Computed values

Formula	Space group	Functional	Lattice constant a [Å]	measured
B20 MnSi	P213, cubic	revTPSS	4.475	a = 4.557 Å (cubic)